formula, symmetry, case, method, result
Nb2InSn, P-6m2, -, r²SCAN, calculated density 8.70 g/cm^3; ΔE vs. competing phases 188 meV atom⁻¹; E_coh 4.62 eV/atom; DOS(EF) 0.53 per eV per atom
Ba3 Mo1 S6, P1, -, r²SCAN, calculated density 3.93 g/cm^3; ΔE vs. competing phases 60 meV atom⁻¹; E_coh 4.65 eV/atom
Cd7 Co1 Cr22 S40, Cm, -, r²SCAN, calculated density 4.11 g/cm^3; E_coh 3.94 eV/atom
Be1 Mg2 O3, Cmc2_1, -, r²SCAN, calculated density 3.46 g/cm^3; ΔE vs. competing phases 144 meV atom⁻¹; E_coh 5.45 eV/atom
N1 O2 Y1 Zr1, P-3m1, -, r²SCAN, calculated density 5.88 g/cm^3; ΔE vs. competing phases 115 meV atom⁻¹; E_coh 7.10 eV/atom
In1 Ir1 O1, R-3, without spin polarization, r²SCAN, calculated density 11.94 g/cm^3; E_coh 5.10 eV/atom; DOS(EF) 0.365 per eV per atom
Ni2 O5 Si1, P2_1/c, -, r²SCAN+U, calculated density 4.33 g/cm^3; ΔE vs. competing phases 139 meV atom⁻¹; DOS(EF) 0.07 per eV per atom
Ga1 In2 Mg1, P2_1/m, -, r²SCAN, calculated density 5.79 g/cm^3; ΔE vs. competing phases 27 meV atom⁻¹; E_coh 2.42 eV/atom; DOS(EF) 0.35 per eV per atom
α-Y2TiO5, -, -, r²SCAN+rVV10, calculated density 4.94 g/cm^3; E_coh 7.25 eV/atom
Bi1 Ge1 Mo1, I4/mmm, -, r²SCAN+rVV10, calculated density 9.21 g/cm^3; ΔE vs. competing phases 165 meV atom⁻¹; E_coh 4.15 eV/atom; DOS(EF) 0.39 per eV per atom
Cr1 Fe3 Ga4 O12 P4 Sr8, P-42m, -, r²SCAN, calculated density 5.27 g/cm^3; ΔE vs. competing phases 96 meV atom⁻¹; E_coh 4.94 eV/atom; DOS(EF) 0.05 per eV per atom
Rh4Cu, R-3m, -, r²SCAN, calculated density 11.80 g/cm^3; ΔE vs. competing phases 26 meV atom⁻¹; E_coh 5.11 eV/atom; DOS(EF) 1.04 per eV per atom
Sr3Cu4Tc2O9, Cmme, -, r²SCAN+U, calculated density 5.26 g/cm^3; ΔE vs. competing phases 167 meV atom⁻¹; DOS(EF) 0.15 per eV per atom
Hf2CuSi3, P63/mmc, -, r²SCAN, calculated density 9.55 g/cm^3; ΔE vs. competing phases 221 meV atom⁻¹; E_coh 5.49 eV/atom; DOS(EF) 0.42 per eV per atom
Cs2 F1 I1, P4/nmm, -, r²SCAN, calculated density 4.03 g/cm^3; ΔE vs. competing phases -3 meV atom⁻¹; E_coh 3.20 eV/atom
LiNbFe2P2, P21/m, -, r²SCAN, calculated density 5.83 g/cm^3; ΔE vs. competing phases 39 meV atom⁻¹; E_coh 4.67 eV/atom; DOS(EF) 0.38 per eV per atom